r2SCAN+rVV10 gives Cs₆PbBr₈ [R3̄, no. 148] an energy separation between the two highest valence bands of 0.26 eV.